Simulation summary

Within GGA-PBEsol, a thin film exposing the (010) face of cobalt nickel silicide CoNiSi<sub>2</sub> (approximately 12 Å thick, indexed in the ordered unit cell, with Pt on the outermost Co sites) is found to have a work function φ of 4.70 eV.

A neutral Cu interstitial in HfZrN2I2 (R3m) (24-atom cell, from the pure elements) was studied in SevenNet-l3i5 (machine-learned potential) (remark: doubtful: it includes the strain energy of another functional's geometry), where its E<sub>form</sub> equals 1.66 eV.